{"formula": "TaCoNiAl (110)", "sg": "F-43m", "case": "8.3 Å thick layer", "xc": "SOGGA", "density of states within about 0.2 eV of the Fermi level [states/eV per atom]": 0.826}
{"formula": "Cu3AsS4", "sg": "P-43m", "xc": "r²SCAN+SOC", "density of states within about 0.4 eV of the Fermi level [states/eV per atom]": 0.362}
{"formula": "Rb2NaAsF6", "sg": "Fm-3m", "case": "neutral Na-on-Rb antisite, 40-atom cell, from the pure elements", "xc": "DFT-PBEsol", "formation energy [eV]": 0.58}
{"formula": "Cs3KSc4Te8", "sg": "Imm2", "xc": "PET-OMat-S (machine-learned potential)", "formation energy [eV per atom]": -1.24}
{"formula": "D024 TiPt3", "sg": "P63/mmc", "case": "Au substituting for Pt (site 1 of 2), 8.33% Au", "xc": "HISS", "density of states within about 0.4 eV of the Fermi level [states/eV per atom]": 0.282}
{"formula": "In6NP3As2", "sg": "Pm", "case": "neutral missing indium atom (v_In) (site 5 of 6), 24-atom simulation cell", "xc": "DFT-PBEsol", "remark": "doubtful", "net spin moment of the cell [μB]": 0.333, "largest spin moment on one atom [μB]": 0.133}
{"formula": "TiRu2Si", "sg": "Fm-3m", "xc": "DFT-r2SCAN", "volume [Å³ per atom]": 13.2}
{"formula": "vanadium monosulfide (11-20)", "sg": "P-6m2", "case": "10.9 Å thick layer", "xc": "DFT-PBEsol", "work function [eV]": 3.97}